crystal & space group & method & max. atomic moment [μB] & saturation magnetisation μ_0M_s [T] & Fermi-level spin polarization magnitude [%] & energy by which FM order is favored over the best competing order [meV per magnetic atom] \\
\hline
orthorhombic Y$_4$Mg$_3$Si$_2$ & Amm2, #38 & r2SCAN meta-GGA & 0.31 & 0.00 & 0.00 & -13 \\